CrWO4 (No. 12) by HSE06 hybrid DFT → computed bandgap 1.81 eV